Computed values

At the PBEsol on HSE06 bands + SOC level, rock-salt BaS (No. 225) (at 6 GPa) shows an electron mobility (directional average, 300 K) of 58.31 cm2/V·s. According to PBEsol on HSE06 bands + SOC, zinc-blende BeSe (No. 216) (uniaxially strained by +1.2% along [110]) has an electron mobility (directional average, 300 K) of 555.6 cm2/V·s, a longitudinal electron mobility (parallel to stress, 300 K) of 729.0 cm2/V·s, an average electron mobility perpendicular to the stress at 300 K of 469.0 cm2/V·s, a p-type carrier mobility at 300 K (orientational average) of 307.9 cm2/V·s, a 300 K mobility of holes in the loading direction of 191.4 cm2/V·s and a mean transverse hole mobility μ$_{h}$ (⊥ loading axis, T = 300 K) of 366.2 cm2/V·s. According to PBEsol on HSE06 bands + SOC, cubic BAs has an electron mobility (directional average, 300 K) of 1353 cm2/V·s and a p-type carrier mobility at 300 K (orientational average) of 2128 cm2/V·s. According to PBEsol on HSE06 bands + SOC, SiC (No. 44) has an electron mobility (directional average, 300 K) of 1683 cm2/V·s and a p-type carrier mobility at 300 K (orientational average) of 746.8 cm2/V·s. Measurements on SiC (6H, P63mc) find an electron mobility of 400 cm²/(V s) (298 K, Hall mobility, n-type, donor concentration 1e16 cm-3). Measurements on SiC (phase not stated) find a hole mobility of 40 cm²/(V s) (300 K, drift mobility, highest value obtained). At the PBEsol on HSE06 bands + SOC level, wurtzite AlN (No. 186) (uniaxially strained by +1.2% along [1$\bar{1}$00]) shows an electron mobility (directional average, 300 K) of 780.5 cm2/V·s, a longitudinal electron mobility (parallel to stress, 300 K) of 925.0 cm2/V·s, an average electron mobility perpendicular to the stress at 300 K of 708.3 cm2/V·s, a p-type carrier mobility at 300 K (orientational average) of 72.59 cm2/V·s, a 300 K mobility of holes in the loading direction of 31.20 cm2/V·s and a mean transverse hole mobility μ$_{h}$ (⊥ loading axis, T = 300 K) of 93.28 cm2/V·s. In experiments on unstrained AlN (P63mc), the electron mobility is 426 cm²/(V s). In experiments on unstrained AlN (wurtzite, P63mc), the hole mobility is 14 cm²/(V s) (highest value). According to PBEsol on HSE06 bands + SOC, wurtzite ZnS has an electron mobility (directional average, 300 K) of 457.6 cm2/V·s, an ab-plane electron mobility μ$_{e}$ at T = 300 K of 451.1 cm2/V·s, an electron mobility along the c axis at 300 K of 470.5 cm2/V·s, a directionally averaged electron mobility in the plane of the applied strain at T = 300 K of 451.1 cm2/V·s, a 300 K electron mobility, perpendicular to the plane of strain of 470.5 cm2/V·s and a p-type carrier mobility at 300 K (orientational average) of 40.90 cm2/V·s. In experiments on ZnS (cubic, F-43m), the electron mobility is 165 cm²/(V s) (300 K) and the hole mobility is 0.001 m²/(V s) (298 K). In experiments on ZnS (wurtzite, P63mc), the electron mobility is 165 cm²/(V s) (along c, drift mobility). In experiments on ZnS (α, wurtzite, P63mc), the electron mobility is 165 cm²/(V s) (in the basal plane). At the PBEsol on HSE06 bands + SOC level, InGaN2 (P-4m2) (-1% biaxial strain in the (110) plane) shows an electron mobility (directional average, 300 K) of 2715 cm2/V·s, a directionally averaged electron mobility in the plane of the applied strain at T = 300 K of 2692 cm2/V·s, a 300 K electron mobility, perpendicular to the plane of strain of 2762 cm2/V·s, a p-type carrier mobility at 300 K (orientational average) of 162.4 cm2/V·s, an in-plane averaged hole mobility μ$_{h}$ (strained plane, T = 300 K) of 183.1 cm2/V·s and a hole mobility μ$_{⊥}$ at 300 K (perpendicular to the strain plane) of 120.9 cm2/V·s. At the PBEsol on HSE06 bands + SOC level, AlBNP (P3m1) shows an electron mobility (directional average, 300 K) of 348.2 cm2/V·s, an ab-plane electron mobility μ$_{e}$ at T = 300 K of 285.6 cm2/V·s, an electron mobility along the c axis at 300 K of 473.6 cm2/V·s, a longitudinal electron mobility (parallel to stress, 300 K) of 285.6 cm2/V·s, an average electron mobility perpendicular to the stress at 300 K of 379.6 cm2/V·s and a p-type carrier mobility at 300 K (orientational average) of 184.4 cm2/V·s. According to PBEsol on HSE06 bands + SOC, ZnSiN$_{2}$ (No. 166) (under biaxial strain of +2% in the (11$\bar{2}$0) plane) (remark: doubtful) has an electron mobility (directional average, 300 K) of 113.8 cm2/V·s, a directionally averaged electron mobility in the plane of the applied strain at T = 300 K of 113.8 cm2/V·s and a 300 K electron mobility, perpendicular to the plane of strain of 113.8 cm2/V·s. At the PBEsol on HSE06 bands + SOC level, AlBN$_{2}$ (No. 160) (under biaxial strain of +0.8% in the (0001) plane) shows an electron mobility (directional average, 300 K) of 232.1 cm2/V·s, a directionally averaged electron mobility in the plane of the applied strain at T = 300 K of 192.2 cm2/V·s, a 300 K electron mobility, perpendicular to the plane of strain of 311.9 cm2/V·s, a p-type carrier mobility at 300 K (orientational average) of 34.79 cm2/V·s, an in-plane averaged hole mobility μ$_{h}$ (strained plane, T = 300 K) of 47.07 cm2/V·s and a hole mobility μ$_{⊥}$ at 300 K (perpendicular to the strain plane) of 10.25 cm2/V·s. At the PBEsol on HSE06 bands + SOC level, Sc2GaN3 (I4/mmm) shows an electron mobility (directional average, 300 K) of 236.3 cm2/V·s, an ab-plane electron mobility μ$_{e}$ at T = 300 K of 344.3 cm2/V·s, an electron mobility along the c axis at 300 K of 20.20 cm2/V·s, a longitudinal electron mobility (parallel to stress, 300 K) of 20.20 cm2/V·s, an average electron mobility perpendicular to the stress at 300 K of 344.3 cm2/V·s and a p-type carrier mobility at 300 K (orientational average) of 165.0 cm2/V·s. According to PBEsol on HSE06 bands + SOC, rhombohedral Al$_{4}$C$_{3}$ (No. 166) has an electron mobility (directional average, 300 K) of 247.7 cm2/V·s, an ab-plane electron mobility μ$_{e}$ at T = 300 K of 309.1 cm2/V·s, an electron mobility along the c axis at 300 K of 124.8 cm2/V·s, a p-type carrier mobility at 300 K (orientational average) of 22.48 cm2/V·s and a 300 K ab-plane hole mobility μ$_{h}$ of 28.32 cm2/V·s.